Mg3ScPt12 (space group P4/mmm), neutral Mg-on-Pt antisite (site 5 of 5), 32-atom cell
functional: WC
density of states within about 0.4 eV of the Fermi level: 0.689 states/eV per atom

V2W (space group No. 164), (10-10) face, 7.3-Å-thick slab
functional: r2SCAN
surface energy: 3.10 J/m²

Y2GaTe (space group No. 166)
functional: HSE06
remark: doubtful: it includes the strain energy of another functional's geometry
energy of formation: -1.11 eV per atom

Ag2NiGaF8 (space group No. 65), (010) face, 3.7-Å-thick slab
functional: HSE06
largest spin moment on one atom: 1.657 μB